{"compound": "P42/mnm RuO2 (110) grown on Pnnm RuAs2 (101)", "method": "r2SCAN+rVV10", "shortest distance across the interface [Å]": 1.85, "interfacial dipole [eV]": 0.49}
{"compound": "P4/mmm NbRu (101) grown on Pm-3m BaZrO3 (100)", "method": "r2SCAN+rVV10", "shortest distance across the interface [Å]": 2.09, "interfacial dipole [eV]": 1.87}